Q: What does Boltzmann equation in PET-MAD, on a structure that the potential relaxed and DFT didn't give for MgB12C2 (space group C2/c, #15) (temperature: 300)?
A: The ratio of coherences' conductivity κ_C to total lattice thermal conductivity at 300 K (Boltzmann equation, machine-learned force field) is 2.05 %, the four-phonon scattering fraction for heat-carrying phonons at 300 K (BTE, MLIP) is 2.0 %, the phonon mean free path at 50% cumulative lattice thermal conductivity at 300 K (BTE, machine-learning potential) is 128.1 nm, the a-axis lattice thermal conductivity at 300 K (BTE, machine-learned potential) is 41.65 W/m·K, the lattice thermal conductivity κ_b at 300 K from BTE calculations with an ML potential is 33.75 W/m·K and the lattice thermal conductivity along [001] at 300 K obtained by solving the BTE with MLIP force constants is 40.35 W/m·K.

Q: What does Boltzmann equation in PET-MAD, on a structure that the potential relaxed and DFT didn't give for PdPtS2 (space group Pmmm) (temperature: 300)?
A: The ratio of coherences' conductivity κ_C to total lattice thermal conductivity at 300 K (Boltzmann equation, machine-learned force field) is 0.00 %, the four-phonon scattering fraction for heat-carrying phonons at 300 K (BTE, MLIP) is 8.0 %, the phonon mean free path at 50% cumulative lattice thermal conductivity at 300 K (BTE, machine-learning potential) is 133.3 nm, the a-axis lattice thermal conductivity at 300 K (BTE, machine-learned potential) is 41.14 W/m·K, the lattice thermal conductivity κ_b at 300 K from BTE calculations with an ML potential is 55.38 W/m·K and the lattice thermal conductivity along [001] at 300 K obtained by solving the BTE with MLIP force constants is 36.83 W/m·K.

Task: estimate the Boltzmann equation in PET-MAD, on a structure that the potential relaxed and DFT didn't result for Lu2Y2HfGe2O12 (space group C2/m) (temperature: 300).
Answer: ratio of coherences' conductivity κ_C to total lattice thermal conductivity at 300 K (Boltzmann equation, machine-learned force field) 4.47 %, four-phonon scattering fraction for heat-carrying phonons at 300 K (BTE, MLIP) 2.7 %, phonon mean free path at 50% cumulative lattice thermal conductivity at 300 K (BTE, machine-learning potential) 76.6 nm, a-axis lattice thermal conductivity at 300 K (BTE, machine-learned potential) 11.82 W/m·K, lattice thermal conductivity κ_b at 300 K from BTE calculations with an ML potential 11.19 W/m·K and lattice thermal conductivity along [001] at 300 K obtained by solving the BTE with MLIP force constants 8.46 W/m·K

Q: What does Boltzmann equation in PET-MAD, on a structure that the potential relaxed and DFT didn't give for In2Te4S (space group P-1, #2) (temperature: 300)?
A: The ratio of coherences' conductivity κ_C to total lattice thermal conductivity at 300 K (Boltzmann equation, machine-learned force field) is 7.00 %, the four-phonon scattering fraction for heat-carrying phonons at 300 K (BTE, MLIP) is 12.0 %, the phonon mean free path at 50% cumulative lattice thermal conductivity at 300 K (BTE, machine-learning potential) is 20.1 nm, the a-axis lattice thermal conductivity at 300 K (BTE, machine-learned potential) is 0.80 W/m·K, the lattice thermal conductivity κ_b at 300 K from BTE calculations with an ML potential is 2.99 W/m·K and the lattice thermal conductivity along [001] at 300 K obtained by solving the BTE with MLIP force constants is 0.49 W/m·K.

Task: estimate the Boltzmann equation in PET-MAD, on a structure that the potential relaxed and DFT didn't result for Sc2O2S (space group P-3m1) (temperature: 300).
Answer: ratio of coherences' conductivity κ_C to total lattice thermal conductivity at 300 K (Boltzmann equation, machine-learned force field) 1.46 %, four-phonon scattering fraction for heat-carrying phonons at 300 K (BTE, MLIP) 6.1 %, phonon mean free path at 50% cumulative lattice thermal conductivity at 300 K (BTE, machine-learning potential) 21.1 nm, a-axis lattice thermal conductivity at 300 K (BTE, machine-learned potential) 15.76 W/m·K, lattice thermal conductivity κ_b at 300 K from BTE calculations with an ML potential 15.76 W/m·K and lattice thermal conductivity along [001] at 300 K obtained by solving the BTE with MLIP force constants 11.06 W/m·K

Task: estimate the Boltzmann equation in PET-MAD, on a structure that the potential relaxed and DFT didn't result for ZnAlAsSe (space group R3m, #160) (temperature: 300, grain: 20).
Answer: ratio of coherences' conductivity κ_C to total lattice thermal conductivity at 300 K (Boltzmann equation, machine-learned force field) 0.74 %, four-phonon scattering fraction for heat-carrying phonons at 300 K (BTE, MLIP) 13.2 %, phonon mean free path at 50% cumulative lattice thermal conductivity at 300 K (BTE, machine-learning potential) 99.9 nm, a-axis lattice thermal conductivity at 300 K (BTE, machine-learned potential) 19.84 W/m·K, lattice thermal conductivity κ_b at 300 K from BTE calculations with an ML potential 19.84 W/m·K and lattice thermal conductivity along [001] at 300 K obtained by solving the BTE with MLIP force constants 12.65 W/m·K

Task: estimate the Boltzmann equation in PET-MAD, on a structure that the potential relaxed and DFT didn't result for Al3AsSe3 (space group Cm, #8) (temperature: 300).
Answer: ratio of coherences' conductivity κ_C to total lattice thermal conductivity at 300 K (Boltzmann equation, machine-learned force field) 0.50 %, four-phonon scattering fraction for heat-carrying phonons at 300 K (BTE, MLIP) 8.7 %, phonon mean free path at 50% cumulative lattice thermal conductivity at 300 K (BTE, machine-learning potential) 79.3 nm, a-axis lattice thermal conductivity at 300 K (BTE, machine-learned potential) 10.33 W/m·K, lattice thermal conductivity κ_b at 300 K from BTE calculations with an ML potential 17.42 W/m·K and lattice thermal conductivity along [001] at 300 K obtained by solving the BTE with MLIP force constants 8.88 W/m·K

Q: What does Boltzmann equation in PET-MAD, on a structure that the potential relaxed and DFT didn't give for CsInTeBr2O3 (space group P-1, #2) (temperature: 300)?
A: The ratio of coherences' conductivity κ_C to total lattice thermal conductivity at 300 K (Boltzmann equation, machine-learned force field) is 37.65 %, the four-phonon scattering fraction for heat-carrying phonons at 300 K (BTE, MLIP) is 15.2 %, the phonon mean free path at 50% cumulative lattice thermal conductivity at 300 K (BTE, machine-learning potential) is 4.0 nm, the a-axis lattice thermal conductivity at 300 K (BTE, machine-learned potential) is 0.46 W/m·K, the lattice thermal conductivity κ_b at 300 K from BTE calculations with an ML potential is 0.62 W/m·K and the lattice thermal conductivity along [001] at 300 K obtained by solving the BTE with MLIP force constants is 0.30 W/m·K.

Q: What does Boltzmann equation in PET-OMat, on a structure that the potential relaxed and DFT didn't give for AgCu3NiTa3O12 (space group R-3) (temperature: 300)?
A: The ratio of coherences' conductivity κ_C to total lattice thermal conductivity at 300 K (Boltzmann equation, machine-learned force field) is 15.08 %, the four-phonon scattering fraction for heat-carrying phonons at 300 K (BTE, MLIP) is 11.0 %, the phonon mean free path at 50% cumulative lattice thermal conductivity at 300 K (BTE, machine-learning potential) is 9.0 nm, the a-axis lattice thermal conductivity at 300 K (BTE, machine-learned potential) is 3.85 W/m·K, the lattice thermal conductivity κ_b at 300 K from BTE calculations with an ML potential is 3.85 W/m·K and the lattice thermal conductivity along [001] at 300 K obtained by solving the BTE with MLIP force constants is 4.22 W/m·K.

Q: What does Boltzmann equation in PET-OMat, on a structure that the potential relaxed and DFT didn't give for Ba4Mn3O10 (space group Cmce, #64) (temperature: 300)?
A: The ratio of coherences' conductivity κ_C to total lattice thermal conductivity at 300 K (Boltzmann equation, machine-learned force field) is 17.27 %, the four-phonon scattering fraction for heat-carrying phonons at 300 K (BTE, MLIP) is 8.0 %, the phonon mean free path at 50% cumulative lattice thermal conductivity at 300 K (BTE, machine-learning potential) is 17.0 nm, the a-axis lattice thermal conductivity at 300 K (BTE, machine-learned potential) is 2.31 W/m·K, the lattice thermal conductivity κ_b at 300 K from BTE calculations with an ML potential is 1.68 W/m·K and the lattice thermal conductivity along [001] at 300 K obtained by solving the BTE with MLIP force constants is 2.12 W/m·K.

Q: What does Boltzmann equation in PET-MAD, on a structure that the potential relaxed and DFT didn't give for LiGaAl2SnAs4 (space group R3m) (temperature: 300)?
A: The ratio of coherences' conductivity κ_C to total lattice thermal conductivity at 300 K (Boltzmann equation, machine-learned force field) is 0.72 %, the four-phonon scattering fraction for heat-carrying phonons at 300 K (BTE, MLIP) is 10.6 %, the phonon mean free path at 50% cumulative lattice thermal conductivity at 300 K (BTE, machine-learning potential) is 62.3 nm, the a-axis lattice thermal conductivity at 300 K (BTE, machine-learned potential) is 15.02 W/m·K, the lattice thermal conductivity κ_b at 300 K from BTE calculations with an ML potential is 15.02 W/m·K and the lattice thermal conductivity along [001] at 300 K obtained by solving the BTE with MLIP force constants is 1.88 W/m·K.

Q: What does Boltzmann equation in PET-MAD, on a structure that the potential relaxed and DFT didn't give for Be2SiO4 (beryllium silicate) (space group I-42d, #122) (temperature: 300)?
A: The ratio of coherences' conductivity κ_C to total lattice thermal conductivity at 300 K (Boltzmann equation, machine-learned force field) is 0.87 %, the four-phonon scattering fraction for heat-carrying phonons at 300 K (BTE, MLIP) is 2.1 %, the phonon mean free path at 50% cumulative lattice thermal conductivity at 300 K (BTE, machine-learning potential) is 130.1 nm, the a-axis lattice thermal conductivity at 300 K (BTE, machine-learned potential) is 89.83 W/m·K, the lattice thermal conductivity κ_b at 300 K from BTE calculations with an ML potential is 89.83 W/m·K and the lattice thermal conductivity along [001] at 300 K obtained by solving the BTE with MLIP force constants is 87.06 W/m·K.

Q: What does Boltzmann equation in PET-MAD, on a structure that the potential relaxed and DFT didn't give for Mg3N2 (space group C2/m) (temperature: 300)?
A: The ratio of coherences' conductivity κ_C to total lattice thermal conductivity at 300 K (Boltzmann equation, machine-learned force field) is 15.91 %, the four-phonon scattering fraction for heat-carrying phonons at 300 K (BTE, MLIP) is 9.8 %, the phonon mean free path at 50% cumulative lattice thermal conductivity at 300 K (BTE, machine-learning potential) is 7.4 nm, the a-axis lattice thermal conductivity at 300 K (BTE, machine-learned potential) is 5.90 W/m·K, the lattice thermal conductivity κ_b at 300 K from BTE calculations with an ML potential is 6.33 W/m·K and the lattice thermal conductivity along [001] at 300 K obtained by solving the BTE with MLIP force constants is 5.22 W/m·K.

Task: estimate the Boltzmann equation in PET-MAD, on a structure that the potential relaxed and DFT didn't result for AlGe2P (space group R3m, #160) (temperature: 300, grain: 20).
Answer: ratio of coherences' conductivity κ_C to total lattice thermal conductivity at 300 K (Boltzmann equation, machine-learned force field) 0.28 %, four-phonon scattering fraction for heat-carrying phonons at 300 K (BTE, MLIP) 8.9 %, phonon mean free path at 50% cumulative lattice thermal conductivity at 300 K (BTE, machine-learning potential) 155.7 nm, a-axis lattice thermal conductivity at 300 K (BTE, machine-learned potential) 46.77 W/m·K, lattice thermal conductivity κ_b at 300 K from BTE calculations with an ML potential 46.77 W/m·K and lattice thermal conductivity along [001] at 300 K obtained by solving the BTE with MLIP force constants 34.91 W/m·K

Q: What does Boltzmann equation in PET-MAD, on a structure that the potential relaxed and DFT didn't give for MgZn2As2 (space group I41/acd, #142) (temperature: 300)?
A: The ratio of coherences' conductivity κ_C to total lattice thermal conductivity at 300 K (Boltzmann equation, machine-learned force field) is 32.03 %, the four-phonon scattering fraction for heat-carrying phonons at 300 K (BTE, MLIP) is 9.0 %, the phonon mean free path at 50% cumulative lattice thermal conductivity at 300 K (BTE, machine-learning potential) is 55.5 nm, the a-axis lattice thermal conductivity at 300 K (BTE, machine-learned potential) is 1.30 W/m·K, the lattice thermal conductivity κ_b at 300 K from BTE calculations with an ML potential is 1.30 W/m·K and the lattice thermal conductivity along [001] at 300 K obtained by solving the BTE with MLIP force constants is 1.26 W/m·K.

Q: What does Boltzmann equation in PET-MAD, on a structure that the potential relaxed and DFT didn't give for Rb3CuSiTe4 (space group Cm, #8) (temperature: 300)?
A: The ratio of coherences' conductivity κ_C to total lattice thermal conductivity at 300 K (Boltzmann equation, machine-learned force field) is 22.93 %, the four-phonon scattering fraction for heat-carrying phonons at 300 K (BTE, MLIP) is 14.9 %, the phonon mean free path at 50% cumulative lattice thermal conductivity at 300 K (BTE, machine-learning potential) is 9.2 nm, the a-axis lattice thermal conductivity at 300 K (BTE, machine-learned potential) is 0.34 W/m·K, the lattice thermal conductivity κ_b at 300 K from BTE calculations with an ML potential is 0.27 W/m·K and the lattice thermal conductivity along [001] at 300 K obtained by solving the BTE with MLIP force constants is 0.43 W/m·K.

Task: estimate the Boltzmann equation in PET-MAD, on a structure that the potential relaxed and DFT didn't result for MgZnNBr (space group Pbca) (temperature: 300).
Answer: ratio of coherences' conductivity κ_C to total lattice thermal conductivity at 300 K (Boltzmann equation, machine-learned force field) 33.27 %, four-phonon scattering fraction for heat-carrying phonons at 300 K (BTE, MLIP) 10.7 %, phonon mean free path at 50% cumulative lattice thermal conductivity at 300 K (BTE, machine-learning potential) 11.6 nm, a-axis lattice thermal conductivity at 300 K (BTE, machine-learned potential) 1.35 W/m·K, lattice thermal conductivity κ_b at 300 K from BTE calculations with an ML potential 1.12 W/m·K and lattice thermal conductivity along [001] at 300 K obtained by solving the BTE with MLIP force constants 1.10 W/m·K

Q: What does Boltzmann equation in PET-MAD, on a structure that the potential relaxed and DFT didn't give for CaSnO3 (calcium tin oxide) (space group Cmcm, #63) (temperature: 300)?
A: The ratio of coherences' conductivity κ_C to total lattice thermal conductivity at 300 K (Boltzmann equation, machine-learned force field) is 2.72 %, the four-phonon scattering fraction for heat-carrying phonons at 300 K (BTE, MLIP) is 5.5 %, the phonon mean free path at 50% cumulative lattice thermal conductivity at 300 K (BTE, machine-learning potential) is 26.0 nm, the a-axis lattice thermal conductivity at 300 K (BTE, machine-learned potential) is 18.54 W/m·K, the lattice thermal conductivity κ_b at 300 K from BTE calculations with an ML potential is 8.91 W/m·K and the lattice thermal conductivity along [001] at 300 K obtained by solving the BTE with MLIP force constants is 12.49 W/m·K.
Experimentally, CaSnO3 (Pnma) has a thermal conductivity of 0.0333 W/(cm K) (ceramic, 338.6 K, sample density 5.08 g/cm3, water absorption 0.57%, longitudinal heat flow) and a thermal conductivity of 0.03 W/(cm K), or 3 W/(m K) (ceramic, 337.4 K, sample density 5.08 g/cm3, water absorption 0.57%, longitudinal heat flow).

Q: What does Boltzmann equation in PET-MAD, on a structure that the potential relaxed and DFT didn't give for KV4O10F (space group Cmc21, #36) (temperature: 300)?
A: The ratio of coherences' conductivity κ_C to total lattice thermal conductivity at 300 K (Boltzmann equation, machine-learned force field) is 39.00 %, the four-phonon scattering fraction for heat-carrying phonons at 300 K (BTE, MLIP) is 11.0 %, the phonon mean free path at 50% cumulative lattice thermal conductivity at 300 K (BTE, machine-learning potential) is 4.0 nm, the a-axis lattice thermal conductivity at 300 K (BTE, machine-learned potential) is 0.83 W/m·K, the lattice thermal conductivity κ_b at 300 K from BTE calculations with an ML potential is 1.72 W/m·K and the lattice thermal conductivity along [001] at 300 K obtained by solving the BTE with MLIP force constants is 1.71 W/m·K.

Task: estimate the Boltzmann equation in PET-MAD, on a structure that the potential relaxed and DFT didn't result for NaCuO2 (space group Cmcm) (temperature: 300).
Answer: ratio of coherences' conductivity κ_C to total lattice thermal conductivity at 300 K (Boltzmann equation, machine-learned force field) 2.91 %, four-phonon scattering fraction for heat-carrying phonons at 300 K (BTE, MLIP) 16.2 %, phonon mean free path at 50% cumulative lattice thermal conductivity at 300 K (BTE, machine-learning potential) 14.8 nm, a-axis lattice thermal conductivity at 300 K (BTE, machine-learned potential) 29.69 W/m·K, lattice thermal conductivity κ_b at 300 K from BTE calculations with an ML potential 3.50 W/m·K and lattice thermal conductivity along [001] at 300 K obtained by solving the BTE with MLIP force constants 4.34 W/m·K

Q: What does Boltzmann equation in PET-MAD, on a structure that the potential relaxed and DFT didn't give for K3NaCa2Si2S8 (space group P2, #3) (temperature: 300)?
A: The ratio of coherences' conductivity κ_C to total lattice thermal conductivity at 300 K (Boltzmann equation, machine-learned force field) is 30.96 %, the four-phonon scattering fraction for heat-carrying phonons at 300 K (BTE, MLIP) is 18.3 %, the phonon mean free path at 50% cumulative lattice thermal conductivity at 300 K (BTE, machine-learning potential) is 6.6 nm, the a-axis lattice thermal conductivity at 300 K (BTE, machine-learned potential) is 1.21 W/m·K, the lattice thermal conductivity κ_b at 300 K from BTE calculations with an ML potential is 0.50 W/m·K and the lattice thermal conductivity along [001] at 300 K obtained by solving the BTE with MLIP force constants is 0.98 W/m·K.

Task: estimate the Boltzmann equation in PET-MAD, on a structure that the potential relaxed and DFT didn't result for AuAlTe2 (space group Ibam, #72) (temperature: 300).
Answer: ratio of coherences' conductivity κ_C to total lattice thermal conductivity at 300 K (Boltzmann equation, machine-learned force field) 4.17 %, four-phonon scattering fraction for heat-carrying phonons at 300 K (BTE, MLIP) 19.2 %, phonon mean free path at 50% cumulative lattice thermal conductivity at 300 K (BTE, machine-learning potential) 8.0 nm, a-axis lattice thermal conductivity at 300 K (BTE, machine-learned potential) 1.40 W/m·K, lattice thermal conductivity κ_b at 300 K from BTE calculations with an ML potential 0.34 W/m·K and lattice thermal conductivity along [001] at 300 K obtained by solving the BTE with MLIP force constants 1.80 W/m·K

Task: estimate the Boltzmann equation in PET-MAD, on a structure that the potential relaxed and DFT didn't result for Li2BeSiS4 (space group I-4, #82) (temperature: 300).
Answer: ratio of coherences' conductivity κ_C to total lattice thermal conductivity at 300 K (Boltzmann equation, machine-learned force field) 2.10 %, four-phonon scattering fraction for heat-carrying phonons at 300 K (BTE, MLIP) 7.4 %, phonon mean free path at 50% cumulative lattice thermal conductivity at 300 K (BTE, machine-learning potential) 86.6 nm, a-axis lattice thermal conductivity at 300 K (BTE, machine-learned potential) 13.56 W/m·K, lattice thermal conductivity κ_b at 300 K from BTE calculations with an ML potential 13.56 W/m·K and lattice thermal conductivity along [001] at 300 K obtained by solving the BTE with MLIP force constants 12.64 W/m·K

Task: estimate the Boltzmann equation in PET-MAD, on a structure that the potential relaxed and DFT didn't result for AlIrWO6 (space group P312, #149) (temperature: 300).
Answer: ratio of coherences' conductivity κ_C to total lattice thermal conductivity at 300 K (Boltzmann equation, machine-learned force field) 1.00 %, four-phonon scattering fraction for heat-carrying phonons at 300 K (BTE, MLIP) 2.0 %, phonon mean free path at 50% cumulative lattice thermal conductivity at 300 K (BTE, machine-learning potential) 84.0 nm, a-axis lattice thermal conductivity at 300 K (BTE, machine-learned potential) 21.58 W/m·K, lattice thermal conductivity κ_b at 300 K from BTE calculations with an ML potential 21.58 W/m·K and lattice thermal conductivity along [001] at 300 K obtained by solving the BTE with MLIP force constants 21.67 W/m·K

Q: What does Boltzmann equation in PET-MAD, on a structure that the potential relaxed and DFT didn't give for Cs2ZnSnSe2S2 (space group C2/c, #15) (temperature: 300)?
A: The ratio of coherences' conductivity κ_C to total lattice thermal conductivity at 300 K (Boltzmann equation, machine-learned force field) is 24.27 %, the four-phonon scattering fraction for heat-carrying phonons at 300 K (BTE, MLIP) is 10.3 %, the phonon mean free path at 50% cumulative lattice thermal conductivity at 300 K (BTE, machine-learning potential) is 28.1 nm, the a-axis lattice thermal conductivity at 300 K (BTE, machine-learned potential) is 0.65 W/m·K, the lattice thermal conductivity κ_b at 300 K from BTE calculations with an ML potential is 0.64 W/m·K and the lattice thermal conductivity along [001] at 300 K obtained by solving the BTE with MLIP force constants is 0.39 W/m·K.

Task: estimate the Boltzmann equation in PET-MAD, on a structure that the potential relaxed and DFT didn't result for Zn2AsN3 (space group Cc, #9) (temperature: 300).
Answer: ratio of coherences' conductivity κ_C to total lattice thermal conductivity at 300 K (Boltzmann equation, machine-learned force field) 0.72 %, four-phonon scattering fraction for heat-carrying phonons at 300 K (BTE, MLIP) 3.9 %, phonon mean free path at 50% cumulative lattice thermal conductivity at 300 K (BTE, machine-learning potential) 231.1 nm, a-axis lattice thermal conductivity at 300 K (BTE, machine-learned potential) 39.55 W/m·K, lattice thermal conductivity κ_b at 300 K from BTE calculations with an ML potential 33.98 W/m·K and lattice thermal conductivity along [001] at 300 K obtained by solving the BTE with MLIP force constants 38.18 W/m·K

Task: estimate the Boltzmann equation in PET-MAD, on a structure that the potential relaxed and DFT didn't result for CuHgZnGaSe4 (space group P-421m) (temperature: 300).
Answer: ratio of coherences' conductivity κ_C to total lattice thermal conductivity at 300 K (Boltzmann equation, machine-learned force field) 13.52 %, four-phonon scattering fraction for heat-carrying phonons at 300 K (BTE, MLIP) 21.8 %, phonon mean free path at 50% cumulative lattice thermal conductivity at 300 K (BTE, machine-learning potential) 8.3 nm, a-axis lattice thermal conductivity at 300 K (BTE, machine-learned potential) 1.33 W/m·K, lattice thermal conductivity κ_b at 300 K from BTE calculations with an ML potential 1.33 W/m·K and lattice thermal conductivity along [001] at 300 K obtained by solving the BTE with MLIP force constants 0.54 W/m·K

Q: What does Boltzmann equation in PET-OMat, on a structure that the potential relaxed and DFT didn't give for KVO2 (space group R-3m, #166) (temperature: 300)?
A: The ratio of coherences' conductivity κ_C to total lattice thermal conductivity at 300 K (Boltzmann equation, machine-learned force field) is 5.17 %, the four-phonon scattering fraction for heat-carrying phonons at 300 K (BTE, MLIP) is 7.8 %, the phonon mean free path at 50% cumulative lattice thermal conductivity at 300 K (BTE, machine-learning potential) is 6.2 nm, the a-axis lattice thermal conductivity at 300 K (BTE, machine-learned potential) is 6.66 W/m·K, the lattice thermal conductivity κ_b at 300 K from BTE calculations with an ML potential is 6.66 W/m·K and the lattice thermal conductivity along [001] at 300 K obtained by solving the BTE with MLIP force constants is 5.13 W/m·K.

Task: estimate the Boltzmann equation in PET-OMat, on a structure that the potential relaxed and DFT didn't result for K3V5O14 (potassium pentavanadate) (space group P-1, #2) (temperature: 300).
Answer: ratio of coherences' conductivity κ_C to total lattice thermal conductivity at 300 K (Boltzmann equation, machine-learned force field) 38.40 %, four-phonon scattering fraction for heat-carrying phonons at 300 K (BTE, MLIP) 9.5 %, phonon mean free path at 50% cumulative lattice thermal conductivity at 300 K (BTE, machine-learning potential) 12.0 nm, a-axis lattice thermal conductivity at 300 K (BTE, machine-learned potential) 0.54 W/m·K, lattice thermal conductivity κ_b at 300 K from BTE calculations with an ML potential 0.63 W/m·K and lattice thermal conductivity along [001] at 300 K obtained by solving the BTE with MLIP force constants 0.62 W/m·K

Q: What does Boltzmann equation in PET-MAD, on a structure that the potential relaxed and DFT didn't give for LiBC (space group P-6m2) (temperature: 300)?
A: The ratio of coherences' conductivity κ_C to total lattice thermal conductivity at 300 K (Boltzmann equation, machine-learned force field) is 0.27 %, the four-phonon scattering fraction for heat-carrying phonons at 300 K (BTE, MLIP) is 10.8 %, the phonon mean free path at 50% cumulative lattice thermal conductivity at 300 K (BTE, machine-learning potential) is 37.9 nm, the a-axis lattice thermal conductivity at 300 K (BTE, machine-learned potential) is 105.64 W/m·K, the lattice thermal conductivity κ_b at 300 K from BTE calculations with an ML potential is 105.64 W/m·K and the lattice thermal conductivity along [001] at 300 K obtained by solving the BTE with MLIP force constants is 22.30 W/m·K.

Q: What does Boltzmann equation in PET-MAD, on a structure that the potential relaxed and DFT didn't give for Tl2AgAl3Si3O12 (space group Cc) (temperature: 300)?
A: The ratio of coherences' conductivity κ_C to total lattice thermal conductivity at 300 K (Boltzmann equation, machine-learned force field) is 45.61 %, the four-phonon scattering fraction for heat-carrying phonons at 300 K (BTE, MLIP) is 14.8 %, the phonon mean free path at 50% cumulative lattice thermal conductivity at 300 K (BTE, machine-learning potential) is 5.8 nm, the a-axis lattice thermal conductivity at 300 K (BTE, machine-learned potential) is 0.98 W/m·K, the lattice thermal conductivity κ_b at 300 K from BTE calculations with an ML potential is 0.99 W/m·K and the lattice thermal conductivity along [001] at 300 K obtained by solving the BTE with MLIP force constants is 1.16 W/m·K.

Task: estimate the Boltzmann equation in PET-OMat, on a structure that the potential relaxed and DFT didn't result for Na2BaCe2As4 (space group R-3m, #166) (temperature: 300).
Answer: ratio of coherences' conductivity κ_C to total lattice thermal conductivity at 300 K (Boltzmann equation, machine-learned force field) 3.74 %, four-phonon scattering fraction for heat-carrying phonons at 300 K (BTE, MLIP) 10.5 %, phonon mean free path at 50% cumulative lattice thermal conductivity at 300 K (BTE, machine-learning potential) 16.9 nm, a-axis lattice thermal conductivity at 300 K (BTE, machine-learned potential) 3.99 W/m·K, lattice thermal conductivity κ_b at 300 K from BTE calculations with an ML potential 3.99 W/m·K and lattice thermal conductivity along [001] at 300 K obtained by solving the BTE with MLIP force constants 1.42 W/m·K